SSeZr, 2D sheet, in-plane εxx = εyy = -0.8% / DFT (PBEsol) / valence band maximum below the vacuum level 5.7 eV
ScSb3Se2Te4, sheet, +4.8% uniaxial strain in its plane, at right angles to a shortest lattice vector / DFT (PBE) (remark: doubtful) / valence band maximum below the vacuum level 4.9 eV
Br2Cd, 2D sheet / DFT (r2SCAN) / valence band maximum below the vacuum level 7.6 eV
Sb2Se3, 2D sheet / DFT (r2SCAN) / valence band maximum below the vacuum level 5.7 eV
PtSe2, 2D sheet / DFT (PBEsol) / valence band maximum below the vacuum level 5.8 eV
MoSe2, sheet, -0.5% biaxial strain in its plane / HSE06@PBE / valence band maximum below the vacuum level 5.4 eV
SnGeS2Se2, sheet, +1% uniaxial strain along a shortest lattice vector / DFT (r2SCAN) / valence band maximum below the vacuum level 6.2 eV
PbS, sheet, on the lattice of PbSe / hybrid DFT (HSE06) / valence band maximum below the vacuum level 5.1 eV
GeI2, 2D sheet / DFT-LDA / valence band maximum below the vacuum level 6.2 eV
ReNbS2Te2, sheet, +1.2% biaxial strain in its plane / DFT (r2SCAN) (remark: doubtful) / valence band maximum below the vacuum level 4.4 eV
GeBi2SeTe3, sheet / r²SCAN+rVV10 (remark: doubtful) / valence band maximum below the vacuum level 4.9 eV
ordered PbSe0.5S0.5, 2D sheet / DFT-LDA / valence band maximum below the vacuum level 4.5 eV
In2SeS, sheet, +1.2% biaxial strain in its plane / HSE06@PBE (remark: doubtful) / valence band maximum below the vacuum level 6.6 eV
InS, 2D sheet, in-plane εxx = εyy = -0.5% / DFT-LDA / valence band maximum below the vacuum level 5.9 eV
ordered W0.5Mo0.5S2, 2D sheet / DFT-LDA / valence band maximum below the vacuum level 6.1 eV
IMgPZn, 2D sheet, uniaxially strained in-plane by +3%, normal to a shortest lattice vector, remaining dimensions unchanged / HSE06@PBE (remark: doubtful) / valence band maximum below the vacuum level 3.7 eV
ordered PtS1.5Se0.5, 2D sheet / rSCAN (remark: doubtful) / valence band maximum below the vacuum level 6.2 eV
PtS2, 2D sheet, in-plane εxx = εyy = +4% / hybrid DFT (HSE06) / valence band maximum below the vacuum level 6.9 eV
OSn, 2D sheet / DFT (PBE) / valence band maximum below the vacuum level 5.4 eV
HfSe2, sheet / DFT (PBE) / valence band maximum below the vacuum level 6.5 eV
PSi, 2D sheet, in-plane εxx = εyy = -2% / HSE06@PBE / valence band maximum below the vacuum level 6.1 eV
SSeSn, 2D sheet / DFT (PBE) / valence band maximum below the vacuum level 6.0 eV
ordered ZrS0.5Se1.5, 2D sheet / DFT (r2SCAN) / valence band maximum below the vacuum level 5.9 eV
HfS2Se2Sn, 2D sheet, uniaxially strained in-plane by +2%, normal to a shortest lattice vector, remaining dimensions unchanged / DFT (r2SCAN) (remark: doubtful) / valence band maximum below the vacuum level 6.3 eV
ClNZr, 2D sheet, +0.75% in-plane uniaxial strain perpendicular to the shortest lattice vector / DFT (PBEsol) / valence band maximum below the vacuum level 6.7 eV
BiSbS3, sheet, on the lattice of BiSbSe3 / hybrid DFT (HSE06) (remark: doubtful) / valence band maximum below the vacuum level 6.6 eV
GeSb2Se4, sheet, +1% uniaxial strain in its plane, at right angles to a shortest lattice vector / DFT-LDA (remark: doubtful) / valence band maximum below the vacuum level 4.9 eV
S3Se4Sn4Te, 2D sheet / hybrid DFT (HSE06) / valence band maximum below the vacuum level 6.4 eV
GeSSe, sheet, +4% biaxial strain in its plane / LAK (remark: doubtful) / valence band maximum below the vacuum level 6.9 eV
S2Ti, 2D sheet, with the lattice vectors of ZrS2 / DFT (PBEsol) / valence band maximum below the vacuum level 6.3 eV
Sb2SeTe2, sheet, +1% uniaxial strain along a shortest lattice vector / DFT (PBEsol) / valence band maximum below the vacuum level 5.0 eV
PbSnO2, sheet, +2% uniaxial strain in its plane, at right angles to a shortest lattice vector / hybrid DFT (HSE06) / valence band maximum below the vacuum level 5.2 eV